With MACE-MPA-0 (machine-learned potential), we obtain for tetragonal NbMoCo6 (space group P4/mmm) (remark: without LO-TO splitting) a highest-frequency Γ mode without LO–TO splitting of 212 1/cm.